compound & space group & method & bulk modulus [GPa] \\
\hline
Lu3Sb2S & P-3m1 & r2SCAN & 76 \\
CaNiF6 & R-3 & r2SCAN & 28 \\
CaAuBi & F-43m & PBEsol & 60 \\
Mg2Si2As3P & C2 & r2SCAN & 69 \\
AgBi2Se3Cl & P21/m & r2SCAN+rVV10 & 50 \\
AlV2O4 & Fd-3m & r2SCAN & 216 \\
CrCoB3 & Cmcm & r2SCAN & 259 \\
SmRhSn & P-62m & r2SCAN & 112 \\